Calculated properties

- ZrCoGe (P4/nmm): PBEsol (remark: without LO-TO splitting) maximum zone-center phonon frequency (no LO-TO splitting) 296 cm-1
- Hf6ZnSn2 (P-62m): PBEsol (remark: without LO-TO splitting) maximum zone-center phonon frequency (no LO-TO splitting) 232 cm-1
- Co2Ni8Zn (C2/m): PET-OMat-S (machine-learned potential) (remark: without LO-TO splitting) maximum zone-center phonon frequency (no LO-TO splitting) 266 cm-1
- PdAu4Ag3 (I4/mmm, No. 139): EAM (force field) (remark: without LO-TO splitting) maximum zone-center phonon frequency (no LO-TO splitting) 166 cm-1
- Ru5Ni3 (P-6m2, No. 187): PBEsol (remark: without LO-TO splitting) maximum zone-center phonon frequency (no LO-TO splitting) 280 cm-1
- Co2Pt3Ni4 (C2/m, No. 12): PBEsol (remark: without LO-TO splitting) maximum zone-center phonon frequency (no LO-TO splitting) 254 cm-1
- Ti2Au3 (P4/nmm, No. 129): MACE-MPA-0 (machine-learned potential) (remark: without LO-TO splitting) maximum zone-center phonon frequency (no LO-TO splitting) 247 cm-1
- KFeAgF6 (C2, No. 5): PET-OMat-S (machine-learned potential) (remark: without LO-TO splitting) maximum zone-center phonon frequency (no LO-TO splitting) 504 cm-1